| Formula | Symmetry | Functional | ρλ product along the least favorable axis [×10⁻¹⁶ Ω m²] | Current spin polarisation P [%] |
|---|---|---|---|---|
| Sc4Co3Cu | P4/mmm | r2SCAN meta-GGA | 18.6 | 61 |